Task: estimate the ωB97M-V/C-PCM//B3LYP-D4 result for the aqueous Si(NH2)3-NHSi(CH3)3 + F⁻ reaction (Si–N cleavage, SiCN cluster model) (associative pathway, 3 additional explicit waters, etchant concentration 1 mol/L) (remark: this method missed its lab check).
Answer: ΔG of the product complex vs. separated reactants (25 °C) 22.6 kJ/mol

Q: What does r2SCAN + SOC give for Ni13In9 [C2/m] (r2SCAN-relaxed structure, b < c < a)?
A: The ρλ product (constant mean free path, from the direction-averaged conductivity) is 17.4 ×10⁻¹⁶ Ω m².

Task: estimate the DFT-LDA result for TiO2 in the α-PbO2 structure with 1 Ti replaced by Sr and 1 oxygen vacancy in a cell of 16 formula units (most stable configuration found, fully relaxed cell) (remark: the same calculation in r2SCAN+rVV10 missed its lab check; the rutile cell is partly reconstructed; the rutile cell can't hold a distortion that may lower it; the α-PbO2-type cell is partly reconstructed; these methods wrongly put other TiO2 phases below rutile; the α-PbO2-type cell's phonons weren't tested).
Answer: energy with the rutile phase taken as zero -65.5 meV per formula unit

Task: estimate the DFT (r2SCAN) result for an O atom (bonded to 1 Ga and 3 Zn; 2.88 Å from the defect) at an O vacancy holding one H (charge +1; as H on metal; the missing O was bonded to 1 In, 1 Ga and 2 Zn; nearest metals Ga at 2.0 Å, Zn at 2.2 Å, Zn at 2.4 Å, In at 3.0 Å and Ga at 3.1 Å) in InGaZnO4 in the amorphous state (remark: not checked against measurements; a learned potential made the glass; without the cell's charged background, about 0.2 eV higher per unit of positive charge; with the core hole its sign may differ).
Answer: initial-state O 1s core-level shift (CLS) from the mean O binding energy in the defect-free film 0.98 eV and defect-induced initial-state shift in the O 1s binding energy of the same atom 0.21 eV